Computed values

* layer of atomic F on the stepped Mo(321) surface, θ_F = 5.4 atoms/nm²: r2SCAN+rVV10 on rescaled rev-vdW-DF2 geometries (remark: the same calculation in rev-vdW-DF2 missed its lab check on pure metals) mean adsorption energy per F atom (F taken from gaseous HF minus ½ H2, negative if exothermic) -2.16 eV